[HSE06 + SOC] CaZnPb in P63mc, #186, p-type carriers: Seebeck coefficient at 300 K (doping 1e+18 per cm³) = -22 μV/K, Seebeck coefficient at 300 K (doping 1e+19 per cm³) = -22 μV/K, Seebeck coefficient at 300 K (doping 1e+20 per cm³) = -19 μV/K, Seebeck coefficient at 300 K (doping 1e+21 per cm³) = 11 μV/K